We ran HSE06 on r2SCAN geometries on an In atom (neighbours O at 2.05, 2.09 and 2.22 Å; nearest metal Zn at 3.09 Å; 2.04 Å from the defect) with the most spin in its sphere at an O vacancy (charge +1; the missing O was bonded to 1 In and 3 Zn; nearest metals In at 2.0 Å, Zn at 2.4 Å, Zn at 2.5 Å, Zn at 2.7 Å and Zn at 3.7 Å) in a-In–Ga–Zn–O with cation ratio In:Ga:Zn = 5:1:6 (remark: a learned potential made the glass; this form is never the stable one in HSE06) and found that its s contribution to the local spin moment in the PAW sphere is 0.170 electrons, its l = 1 projected spin population in the atom's PAW augmentation sphere is 0.108 electrons and its local d spin magnetization in the PAW sphere is -0.001 electrons.
We ran ωB97M-V/SMD//B3LYP-D4 with no outer waters on the aqueous-phase complexation reaction MoO2(OH)2(H2O) + C6H8O7 ⇌ MoO2(C6H7O7)(OH) + 2 H2O (ligand, in any protonation state: citrate) (remark: not checked against measurements, and ωB97M-V/SMD's mean absolute error on binding constants is 8.1 log units) and found that its log_10 K (25 °C) is 4.4 and its standard molar Gibbs energy of reaction at 25 °C is -25.0 kJ/mol.
When AgLi2Pb (space group F-43m) (geometry optimized at the r²SCAN level) is calculated with r2SCAN + Boltzmann transport with a constant mean free path (remark: not checked against measurements), the transverse Lorentz-force magnetoresistance Δρ/ρ (mean over three axes, B × MFP = 100 T nm) is 0.78 %, the transverse Lorentz-force magnetoresistance Δρ/ρ (mean over three axes, B × MFP = 1000 T nm) is 24 %, the longitudinal orbital magnetoresistance Δρ/ρ at Bℓ = 100 T nm, averaged over three axes is 0.86 % and the longitudinal orbital magnetoresistance Δρ/ρ at Bℓ = 1000 T nm, averaged over three axes is 19 %.
We ran HSE06 + Boltzmann transport with a constant mean free path on CsCl-type MgPd (geometry optimized at the r²SCAN level) (remark: the same calculation in r2SCAN missed its lab check; the lattice has imaginary phonons at 295 K in one or more functionals) and found that its nH(295 K) from the magnitude of the mean Hall coefficient is 10.3 ×10²² cm⁻³ and its Hall mobility μH at 295 K per nanometer of mean free path is 0.746 cm²/Vs.
When an O atom (bonded to 1 In and 2 Ga; 2.99 Å from the defect) at an O vacancy (charge 0; the missing O was bonded to 2 In and 1 Ga; nearest metals Ga at 1.6 Å, In at 2.0 Å, In at 2.6 Å, In at 2.9 Å and In at 3.7 Å) in amorphous indium-gallium oxide (3:1 In:Ga) is calculated with LAK on r2SCAN geometries (remark: such values missed their lab check; a learned potential made the glass), the NQCC C_Q for ¹⁷O is 4.51 MHz.
We ran RPBE on phosphorus at the coincidence-lattice interface between Ru(0001) and the Ta-terminated (0001) face of WC-type TaN (areal solute density 1/1.01 nm⁻², commensurate 16:13 surface cells, θ = 13.9°, ε(TaN) = 2.2%, 2.2%) (remark: the same calculation in r2SCAN missed its lab check; an idealized interface, with no sites tried inside the TaN; the conductor would break within itself first) and found that its Rice-Wang ΔW_sep per solute, solute retained on the cleaved TaN surface (< 0 embrittling) is -1.71 eV.
When a surface Ti atom (bonded to 8 Si, and to Cl and Mo of the adsorbate; level with the adsorbate-free surface's top heavy atom) beside intact adsorbed MoO2Cl2 on bare (001) surface of C54-TiSi2 (coverage 0.64 × 10¹⁴ cm⁻²) is calculated with PBEsol ΔSCF on r2SCAN+rVV10 geometries (remark: its lab check passed, but had no case like this; the thin slab distorts; the surface is metastable, as it has a lower form; partly dissociated, with a bond stretched by over 18%; at best metastable, as a reacted form is lower), the XPS chemical shift of Ti 2p3/2 from the substrate component is 0.58 eV.
We ran rev-vdW-DF2 on the reaction MoO(PhEt)* → MoO* + PhEt* on Mo(110) (PhEt: ethylbenzene) (remark: this method missed its lab check; the saddle has no imaginary mode on a rigid slab) and found that its forward activation barrier from the adsorbed reactant is 0.66 eV.
We ran optB88-vdW//rev-vdW-DF2 on the reaction Ta(NH2)F5* + H* → Ta(NH2)F4* + HF* on N-terminated ε-TaN(10-11) (remark: the same calculation in rev-vdW-DF2 missed its lab check; a bond is so stretched that an adsorbate may be little more than its pieces; freeing the products takes more than this barrier; the barrier may be far too high, as the path may not begin at the reactant's lowest pose; the path may not begin at the reactant's pose; only an estimate, as no saddle converged; a reactant or product has no intact minimum) and found that its activation energy relative to the separately adsorbed reactants is 1.53 eV.
We ran PBE0-D3(BJ)/SMD//B3LYP-D4 on aqueous Si–F bond cleavage in SiH3-F by H2O with the assistance of HF (3 extra explicit H2O, [etchant] = 1 M, associative alternative to the lowest pathway found) (remark: this method missed its lab check) and found that its maximum Gibbs energy rise from the reactants or any minimum to a later transition state at 25 °C is 65.3 kJ/mol.
When a F atom occupying an O lattice site (F_O) in hafnon (hafnium(IV) silicate) (charge 0, spin 1/2, about Cs symmetry, nucleus: O with 1 Si at 1.64 Å and 2 Hf at 2.10 to 2.29 Å, 2.85 Å from the atom with the most spin, mean of 2 alike) is calculated with r2SCAN on HSE06 geometries (remark: this charge is never the stable one), the spin-up minus spin-down electron count in the atom's Voronoi cell is 0.074 electrons.
When a freestanding (011)-oriented antipolar Pbca HfO2 thin film with a thickness of 8 cation layers (indices in the a, b, c = 10.0, 5.2, 5.0 Å setting, adsorbate-free) is calculated with r2SCAN+rVV10 (remark: not checked against measurements), the average net cation charge from Bader analysis in cation layer 1 from the surface, mean of both surfaces is 2.57 e, the average net cation charge from Bader analysis in cation layer 2 from the surface, mean of both surfaces is 2.64 e, the average net cation charge from Bader analysis in cation layer 3 from the surface, mean of both surfaces is 2.66 e and the average net cation charge from Bader analysis in cation layer 4 from the surface, mean of both surfaces is 2.66 e.
We ran PBE0-D3(BJ) on r2SCAN+rVV10 geometries on one NO molecule in phosphosilicate glass with one P to eight Si (modelled as Si32P4O74) (remark: not checked against measurements; the glass is a bond-switching model; the search can miss sites where the gas takes an electron or reacts) and found that its median over 5 cells of the minimum solution energy (relative to the free gas, negative if bound) is -0.23 eV.
We ran ωB97M-V/SMD//B3LYP-D4 on the first intermediate in the aqueous cleavage of the Hf-N bond of Hf(OH)3-NHHf(OH)3 (a cluster model of the oxidised surface of a nitride of Hf) by H2O2 (keeping its O-O bond) (3 further explicit waters, etchant at 1 mol/L, a path on which the metal first binds the new group; at this point: with the bond whole and a new group other than water on the metal) and found that its Hf–N(leaving group) Wiberg bond index is 0.39, its IAO charge on the central Hf atom is 1.68 e and its IAO charge on the leaving N is -0.98 e.
We ran rev-vdW-DF2 on the decomposition of adsorbed TiI2 to adsorbed TiI and adsorbed I on silicon-terminated TiSi(210) (indexed with b < c < a) (remark: this method missed its lab check) and found that its forward activation barrier from the adsorbed reactant is 1.19 eV.
When amorphous In2O3 containing an H_i defect (q = +1, hydroxyl site: O coordinated by In (2.18 Å), In (2.18 Å), In (2.57 Å), next O 2.4 Å away from H) is calculated with r²SCAN (remark: a learned potential made the glass; this method's wavenumbers just missed their lab check), the harmonic wavenumber of the O–H stretching mode is 3694 cm⁻¹, the oxygen–hydrogen bond length is 0.970 Å and the QTAIM charge of H is 0.58 e.